N on O's site near the interface of amorphous HfO2 on amorphous In3GaZn2O8, 6.4 Å into the amorphous In3GaZn2O8 from interface 1 | r2SCAN meta-GGA (remark: one site in one model; a metastable level in HSE06; the glass itself may hold the carrier; includes a wider rearrangement of the stack; the same calculation in HSE06 missed its lab check) | Fermi level above the amorphous In3GaZn2O8 VBM at which charge states +3 and +2 have equal formation energy 0.34 eV